amorphous Si3N4 with 4.3 NH2 and 4.3 NH per nm², (2,4-dimethylpentadienyl)(ethylcyclopentadienyl)ruthenium adsorbed on a full inhibitor layer of acetic acid (bound by AcOH + NH2* → C2H3O2* + NH3; 4.3 per nm²), less one molecule per cell,, 1.16 nm² cell, gas at 10 Pa / transition-state theory on ωB97M-V//r²SCAN+rVV10 (remark: not checked against measurements; one patch of a glass that a learned potential made; the slab has a lower form; with estimated vibrations) / log10 of the equilibrium fractional coverage of the molecular (non-dissociated) precursor state at 250 °C, ignoring its reactions -4.7
SiOCH model surface of methylated a-SiO2 (2.8 Si-CH3/nm², 1.4 OH/nm²), tricarbonyl(trimethylenemethane)ruthenium adsorbed on a full inhibitor layer of tris(dimethylamino)(methyl)silane (bound by SiMe(NMe2)3 + H* → SiC5H15N2* + C2H7N; 0.7 per nm²), lateral cell area 1.45 nm², under 10 Pa of gas / transition-state theory on r²SCAN+rVV10 (remark: not checked against measurements; one patch of a glass that a learned potential made; the slab may have a lower form; with estimated vibrations) / log10 of the equilibrium fractional coverage of the molecular (non-dissociated) precursor state at 250 °C, ignoring its reactions -9.1
clean ruthenium (0001) surface, bis(2,4-dimethylpentadienyl)ruthenium adsorbed on a full inhibitor layer of bis(dimethylamino)dimethylsilane (bound by SiMe2(NMe2)2 → SiC6H17N2* + ½ H2; 1.9 per nm²), less one molecule per cell,, lateral cell area 1.57 nm², under 10 Pa of gas / transition-state theory on optB88-vdW//r²SCAN+rVV10 (remark: not checked against measurements; with estimated vibrations) / log10 of the equilibrium fractional coverage of the molecular (non-dissociated) precursor state at 250 °C, ignoring its reactions -10.4
clean tungsten (110) surface, MoCl5 adsorbed on a full inhibitor layer of trimethoxy(phenyl)silane (bound by SiPh(OMe)3 → SiC9H13O3* + ½ H2; 1.3 per nm²), lateral cell area 1.48 nm², under 10 Pa of gas / transition-state theory on rev-vdW-DF2//r²SCAN+rVV10 (remark: not checked against measurements; with estimated vibrations) / log10 of the equilibrium fractional coverage of the molecular (non-dissociated) precursor state at 400 °C, ignoring its reactions 0.0
clean molybdenum (110) surface, FC6H4NH2 adsorbed, lateral cell area 1.12 nm², under 10 Pa of gas / transition-state theory on r²SCAN+rVV10 / log10 of the equilibrium fractional coverage of the molecular (non-dissociated) precursor state at 250 °C, ignoring its reactions 0.0
amorphous Al2O3 with 7.2×10¹⁴ OH/cm², tricarbonyl(trimethylenemethane)ruthenium adsorbed on a full inhibitor layer of acetylacetone (enol) (bound by Hacac + OH* → C5H7O2* + H2O; 3.6 per nm²), lateral cell area 1.11 nm², under 10 Pa of gas / transition-state theory on optB88-vdW//r²SCAN+rVV10 (remark: not checked against measurements; one patch of a glass that a learned potential made; the slab has a lower form; with estimated vibrations) / log10 of the equilibrium fractional coverage of the molecular (non-dissociated) precursor state at 250 °C, ignoring its reactions -7.5
bare Cu(111), SiH2I2 adsorbed, 0.88 nm² cell, gas at 10 Pa / transition-state theory on rev-vdW-DF2//r²SCAN+rVV10 (remark: this method missed its lab check on desorption; the adsorbed molecule has a nearly broken bond) / log10 of the equilibrium fractional coverage of the molecular (non-dissociated) precursor state at 250 °C, ignoring its reactions 0.0
amorphous HfO2 with 6.7×10¹⁴ OH/cm², H2O adsorbed on a full inhibitor layer of butanethiol (bound by BuSH + OH* → C4H9S* + H2O; 3.3 per nm²), lateral cell area 1.19 nm², under 10 Pa of gas / transition-state theory on ωB97M-V//r²SCAN+rVV10 (remark: r2SCAN+rVV10 missed its lab check on layers' densities and losses; one patch of a glass that a learned potential made) / log10 of the equilibrium fractional coverage of the molecular (non-dissociated) precursor state at 250 °C, ignoring its reactions -5.9
bare TiN(100) surface, tricarbonyl(trimethylenemethane)ruthenium adsorbed on a full inhibitor layer of butanethiol (bound by BuSH → C4H9S* + ½ H2; 5.6 per nm²), less one molecule per cell,, lateral cell area 1.78 nm², under 10 Pa of gas / transition-state theory on r²SCAN+rVV10 (remark: not checked against measurements; the reference layer relaxed to a lower form; with estimated vibrations) / log10 of the equilibrium fractional coverage of the molecular (non-dissociated) precursor state at 250 °C, ignoring its reactions -10.1